We ran DFT (r2SCAN) on Ni2SiAs(001) surface (No. 11) (slab: large) and found that its adsorption energy E_ads of H at the r2SCAN level is 0.00 eV.